Simulation summary

Li2H6PtO6 (P-3)
functional: QSGW
calculated band gap: 6.57 eV

TiMo5CuAg (Pmm2)
functional: HSE06
calculated band gap: 0.00 eV

Ru2RhNiAl4 (Pmm2), -3% uniaxial strain along [100]
functional: vdW-DF2
volume: 13.7 Å³ per atom

Mg2In (P-62m)
functional: optB88-vdW
remark: doubtful
density of states within about 0.2 eV of the Fermi level: 0.340 states/eV per atom

Y6P3TeSe2 (C2/m)
functional: PBEsol
density of states within about 0.4 eV of the Fermi level: 0.335 states/eV per atom
shear modulus (Hill average): 52.90 GPa
Young's modulus (Hill average): 131.2 GPa
Poisson's ratio (Hill average): 0.240
longitudinal speed of sound in a polycrystal: 5.353 km/s
transverse speed of sound in a polycrystal: 3.131 km/s

NiAuPb2 (P-3m1)
functional: HSE06
density of states within about 0.2 eV of the Fermi level: 0.464 states/eV per atom
mean Fermi velocity: 8.597 10⁵ m/s

Rh3Ir (Pm-3m), -3% uniaxial strain along [001]
functional: PBEsol
calculated band gap: 0.00 eV

cristobalite-type aluminum phosphate (I-4), -3% biaxial strain in the (001) plane, other dimensions held
functional: B1WC
calculated band gap: 7.69 eV
measured: unstrained AlPO4 (phase not stated): optical gap 8.1 eV

CaPdGa2Sn (I4mm)
functional: HSE06
remark: without LO-TO splitting
highest zone-center phonon: 186 cm⁻¹

AlIn2Se2S2 (C2/m)
functional: PBEsol
volume: 21.5 Å³ per atom

Co2NiAl (P4/mmm)
functional: r2SCAN
remark: doubtful: the cell and its end members may not have kept one structure
energy of mixing from Ni3Al and Co3Al in the Pm-3m structure: 4.381 meV/atom

In4Al3P6Sb (Cm)
functional: PET-MAD-S 1.6 (machine-learned potential)
volume: 24.5 Å³ per atom